Calculated properties

LuPtAl (space group Pnma), Hf substituting for Lu, 1 in 8 / r2SCAN+SOC / density of states within about 0.4 eV of the Fermi energy: 0.458 states/eV per atom
C15 Co2Nb (space group Fd-3m, #227), rhodium dopant on a cobalt site (Rh_{Co}), 1/16 substitution / rMS-RPBEl / density of states within about 0.4 eV of the Fermi energy: 1.427 states/eV per atom
PtV7 (space group I4/mmm, #139) / hybrid DFT (HSE06) / density of states within about 0.4 eV of the Fermi energy: 0.577 states/eV per atom
HfN3TiZr (space group P-6m2, #187), oxygen dopant on a nitrogen site (O_{N}) (next to 3 Hf, 2 N and 3 Ti), 1/24 substitution / DFT (r2SCAN) / density of states within about 0.4 eV of the Fermi energy: 0.293 states/eV per atom
Al3Cu2 (space group P-3m1, #164) / DFT (PBEsol) / density of states within about 0.4 eV of the Fermi energy: 0.265 states/eV per atom
GaIn3Zr12 (space group P4/mmm, #123), neutral zirconium-on-indium antisite (Zr_{In}) (site 1 of 2), calculated in a cell of 32 atoms / r2SCAN+SOC / density of states within about 0.4 eV of the Fermi energy: 0.951 states/eV per atom
Co2Cu5Pt (space group Cmmm, #65), neutral platinum-on-cobalt antisite (Pt_{Co}) (next to 2 Co, 8 Cu and 2 Pt), calculated in a cell of 32 atoms / DFT (PBEsol) / density of states within about 0.4 eV of the Fermi energy: 0.881 states/eV per atom / spin polarisation near the Fermi level: -61.53 % / total spin magnetic moment of the cell: 12.11 μB / max. atomic spin moment ms: 1.664 μB
Au4Ba2In3Sb (space group C222, #21) / DFT (r2SCAN) / density of states within about 0.4 eV of the Fermi energy: 0.503 states/eV per atom
LaSn6Ta6 (space group P6/mmm, #191) / hybrid DFT (HSE06) / density of states within about 0.4 eV of the Fermi energy: 0.259 states/eV per atom
CaRu4Sn6 (space group I-42m, #121) / hybrid DFT (HSE06) / density of states within about 0.4 eV of the Fermi energy: 0.379 states/eV per atom
Mg5Sn2 (space group C2/c, #15), neutral magnesium monovacancy (V_{Mg}) (11-fold site), calculated in a cell of 28 atoms / r2SCAN+SOC / density of states within about 0.4 eV of the Fermi energy: 0.319 states/eV per atom
Cu12W2Zn (space group C2/m, #12) / DFT (PBEsol) / density of states within about 0.4 eV of the Fermi energy: 0.424 states/eV per atom / excess enthalpy over a mechanical mixture of R-3m WCu4 and R-3m ZnCu4: 8.221 meV per atom
Ge2SbSc4 (space group I-42d, #122), aluminum dopant on a germanium site (Al_{Ge}), 1/8 substitution / DFT (LDA) / density of states within about 0.4 eV of the Fermi energy: 0.757 states/eV per atom
AuZn5 (space group P21/m, #11) / HSE12s / density of states within about 0.4 eV of the Fermi energy: 0.219 states/eV per atom
Ga5InSc6 (space group Immm, #71), neutral scandium-on-gallium antisite (Sc_{Ga}) (site 2 of 3), calculated in a cell of 24 atoms / hybrid DFT (HSE06) / density of states within about 0.4 eV of the Fermi energy: 0.538 states/eV per atom
NbO4V (space group I-4m2, #119), phosphorus dopant on an oxygen site (P_{O}) (next to 1 Nb and 2 V), 1/20 substitution / DFT (PBEsol) (remark: doubtful: the average over energy may be far from the value at the Fermi level itself, and can even change the other way) / density of states within about 0.4 eV of the Fermi energy: 0.392 states/eV per atom
Co3Fe4Ni (space group Pmmm, #47), neutral cobalt-on-nickel antisite (Co_{Ni}), calculated in a cell of 32 atoms / DFT (r2SCAN) / density of states within about 0.4 eV of the Fermi energy: 0.610 states/eV per atom / spin polarisation near the Fermi level: -55.88 % / total spin magnetic moment of the cell: 74.41 μB / max. atomic spin moment ms: 3.119 μB
Mo3Pt2W3 (space group P4mm, #99), manganese dopant on a tungsten site (Mn_{W}) (next to 2 Mo, 4 Pt and 6 W), 1/12 substitution / DFT (LDA) / density of states within about 0.4 eV of the Fermi energy: 0.849 states/eV per atom / spin polarisation near the Fermi level: -2.25 % / total spin magnetic moment of the cell: 1.47 μB / max. atomic spin moment ms: 1.634 μB
CuHfNbSi2 (space group C2/m, #12), tungsten dopant on a niobium site (W_{Nb}), 1/6 substitution / hybrid DFT (HSE06) / density of states within about 0.4 eV of the Fermi energy: 0.219 states/eV per atom
CuGa2Rh4Zn (space group P4/mmm, #123) / HSEsol / density of states within about 0.4 eV of the Fermi energy: 0.356 states/eV per atom
C54 Si2Ti / TPSS / density of states within about 0.4 eV of the Fermi energy: 0.363 states/eV per atom
Nb14SbTa (space group P4/mmm, #123), neutral niobium monovacancy (V_{Nb}) (site 1 of 5), calculated in a cell of 32 atoms / DFT (PBEsol) / density of states within about 0.4 eV of the Fermi energy: 1.129 states/eV per atom
Ru3Ta (space group C2/m, #12) / SCAN+rVV10 / density of states within about 0.4 eV of the Fermi energy: 0.973 states/eV per atom
TeZr (space group P-6m2, #187) / r2SCAN-L / density of states within about 0.4 eV of the Fermi energy: 0.270 states/eV per atom
Fe7Ni (space group I4/mmm, #139), neutral nickel monovacancy (V_{Ni}), calculated in a cell of 32 atoms / DFT (PBEsol) / density of states within about 0.4 eV of the Fermi energy: 1.105 states/eV per atom / spin polarisation near the Fermi level: 0.74 % / total spin magnetic moment of the cell: 66.47 μB / max. atomic spin moment ms: 2.464 μB
Ni3GeSe4 (space group Amm2) / DFT (LDA) / density of states within about 0.4 eV of the Fermi energy: 0.813 states/eV per atom
S3Ta4Te5 (space group Pm, #6) / DFT (LDA) / density of states within about 0.4 eV of the Fermi energy: 0.584 states/eV per atom
AuIn2 (space group Fm-3m), Ge substituting for In, 1 in 16 / DFT (r2SCAN) / density of states within about 0.4 eV of the Fermi energy: 0.318 states/eV per atom
Ir10NiPd (space group I4/mmm, #139) / DFT (PBEsol) / density of states within about 0.4 eV of the Fermi energy: 1.095 states/eV per atom / excess enthalpy over a mechanical mixture of P4/mmm Ir5Ni and P4/mmm Ir5Pd: 10.54 meV per atom
Co4HfV (space group F-43m, #216), neutral cobalt monovacancy (v_{Co}), calculated in a cell of 24 atoms / DFT (PBEsol) / density of states within about 0.4 eV of the Fermi energy: 1.531 states/eV per atom
Al4C4RhTi7 (space group P-3m1, #164), pair arrangement: intermediate / DFT (LDA) / density of states within about 0.4 eV of the Fermi energy: 0.483 states/eV per atom
Al7InB2N4As6 (space group Pm) / DFT (r2SCAN) / density of states within about 0.4 eV of the Fermi energy: 0.165 states/eV per atom